Computed values

With r2SCAN+rVV10, we obtain for SiMe4 adsorbed on β-Si3N4(0001) with 6.0 F and 6.0 NH per nm² (adsorbed without dissociation, 0.67/nm²) a deformation energy of the surface of 0.01 eV, a deformation energy of the adsorbate of 0.01 eV, an interaction energy of the deformed adsorbate and surface of -0.39 eV and a nonlocal dispersion term of the adsorption energy of -0.28 eV.
Calculations on OsCp2 adsorbed on α-cristobalite SiO2(101) with 4.9 single silanols per nm² (coverage 0.61 per nm², intact) with r2SCAN+rVV10 yield a deformation energy of the surface of 0.16 eV, a deformation energy of the adsorbate of 0.04 eV, an interaction energy of the deformed adsorbate and surface of -1.05 eV and a nonlocal dispersion term of the adsorption energy of -0.43 eV.
With r2SCAN+rVV10, we obtain for Si(nPr)(OMe)3 adsorbed on Si(100)-(2×1), with one OH and one H on each dimer, and every OH on the same side of the row (adsorbed without dissociation, 0.42/nm²) a deformation energy of the surface of 0.23 eV, a deformation energy of the adsorbate of 0.06 eV, an interaction energy of the deformed adsorbate and surface of -1.14 eV and a nonlocal dispersion term of the adsorption energy of -0.41 eV.
Calculations on adsorbed NO on a fluorinated α-Al2O3 (0001) surface carrying 15.3 bridging F atoms per nm² (adsorbed without dissociation, 0.73/nm²) with r2SCAN+rVV10 yield a deformation energy of the surface of 0.00 eV, a deformation energy of the adsorbate of 0.00 eV, an interaction energy of the deformed adsorbate and surface of -0.12 eV, a nonlocal dispersion term of the adsorption energy of -0.08 eV, a zero-point energy change on adsorption of 0.02 eV and a highest harmonic wavenumber of the adsorbate of 1955 cm-1.
Calculations on CF2 adsorbed on bare anatase TiO2(101) (coverage 0.86 per nm², intact) with r2SCAN+rVV10 (remark: at best metastable, as a reacted form is lower in r2SCAN+rVV10) yield a deformation energy of the surface of 1.17 eV, a deformation energy of the adsorbate of 0.12 eV, an interaction energy of the deformed adsorbate and surface of -2.90 eV, a nonlocal dispersion term of the adsorption energy of -0.17 eV, a zero-point energy change on adsorption of 0.11 eV and a highest harmonic wavenumber of the adsorbate of 1155 cm-1.
With r2SCAN+rVV10, we obtain for pyridine adsorbed on Si0.5Ge0.5(100)-(2×1), with one Cl on each dimer atom (adsorbed without dissociation, 0.82/nm²) (remark: one random arrangement of the alloy; a bond of the surface opens) a deformation energy of the surface of 1.75 eV, a deformation energy of the adsorbate of 0.06 eV, an interaction energy of the deformed adsorbate and surface of -2.40 eV and a nonlocal dispersion term of the adsorption energy of -0.46 eV.
With r2SCAN+rVV10, we obtain for Cr(CO)6 on an a-HfO2 surface with an OH density of 6.7 nm⁻² (adsorbed without dissociation, 0.84/nm²) (remark: one small patch, and a learned potential made the glass) a deformation energy of the surface of 0.02 eV, a deformation energy of the adsorbate of 0.02 eV, an interaction energy of the deformed adsorbate and surface of -0.77 eV and a nonlocal dispersion term of the adsorption energy of -0.50 eV.
Calculations on acetylacetone (enol) adsorbed on fluorinated β-Ga2O3(010), with 2.9 terminal F and 8.7 bridging F per nm² (adsorbed without dissociation, 0.73/nm²) with r2SCAN+rVV10 (remark: the surface is metastable, as it has a lower form) yield a deformation energy of the surface of 0.69 eV, a deformation energy of the adsorbate of 0.16 eV, an interaction energy of the deformed adsorbate and surface of -2.91 eV and a nonlocal dispersion term of the adsorption energy of -0.45 eV.
Calculations on ZrCp(NMe2)3 adsorbed on hydroxylated monoclinic ZrO2(-111), with 4.5 bridging OH per nm² (coverage 0.75 per nm², intact) with r2SCAN+rVV10 yield a deformation energy of the surface of 0.67 eV, a deformation energy of the adsorbate of 1.54 eV, an interaction energy of the deformed adsorbate and surface of -3.81 eV and a nonlocal dispersion term of the adsorption energy of -0.93 eV.
Calculations on GaMe3 adsorbed on bare Ge(100), with buckled dimers (p(2×2)) (adsorbed without dissociation, 0.78/nm²) with r2SCAN+rVV10 (remark: distant slab atoms move, so it may depend on the cell's size; at best metastable, as a reacted form is lower in r2SCAN+rVV10) yield a deformation energy of the surface of 0.23 eV, a deformation energy of the adsorbate of 0.13 eV, an interaction energy of the deformed adsorbate and surface of -0.93 eV and a nonlocal dispersion term of the adsorption energy of -0.33 eV.
Calculations on TiI4 adsorbed on Ir(111), with a quarter layer of O in fcc hollows (2×2) (coverage 0.98 per nm², intact) with r2SCAN+rVV10 (remark: at best metastable, as a reacted form is lower in r2SCAN+rVV10; a bond of the surface opens) yield a deformation energy of the surface of 2.44 eV, a deformation energy of the adsorbate of 2.41 eV, an interaction energy of the deformed adsorbate and surface of -9.17 eV, a nonlocal dispersion term of the adsorption energy of -1.25 eV, a zero-point energy change on adsorption of 0.02 eV and a highest harmonic wavenumber of the adsorbate of 746 cm-1.
With r2SCAN+rVV10, we obtain for AlEt3 adsorbed on TiN(111), with a full layer of O in the places of the next N, and H on one O in three (adsorbed without dissociation, 1.08/nm²) (remark: an idealized termination) a deformation energy of the surface of 0.29 eV, a deformation energy of the adsorbate of 0.86 eV, an interaction energy of the deformed adsorbate and surface of -2.93 eV and a nonlocal dispersion term of the adsorption energy of -0.65 eV.
With r2SCAN+rVV10, we obtain for trifluoroacetylacetone (enol) adsorbed on bare W(110) (adsorbed without dissociation, 0.88/nm²) a deformation energy of the surface of 0.39 eV, a deformation energy of the adsorbate of 3.19 eV, an interaction energy of the deformed adsorbate and surface of -6.92 eV and a nonlocal dispersion term of the adsorption energy of -0.81 eV.
Calculations on Ti(NMe2)4 adsorbed on 4H-SiC(0001), with one H on each top Si atom (adsorbed without dissociation, 1.02/nm²) with r2SCAN+rVV10 yield a deformation energy of the surface of 0.00 eV, a deformation energy of the adsorbate of 0.03 eV, an interaction energy of the deformed adsorbate and surface of -0.53 eV and a nonlocal dispersion term of the adsorption energy of -0.49 eV.